Simulation summary

r2SCAN+rVV10 run on non-crystalline Zn2SiO4, reaction Zn-O + CH3OH → Zn-OCH3 + H-O of one molecule with one Zn-O bond, at one 1.94 Å bond picked for a low transition state, with the attacked Zn bonded to 4 O, and the leaving O to 1 Si and 2 Zn at angles of 91° and 164° to the bond, before the molecule comes (remark: a learned potential made the glass) finished: Bader charge of the attacked Zn = 1.38 e, Bader charge of the leaving O = -1.50 e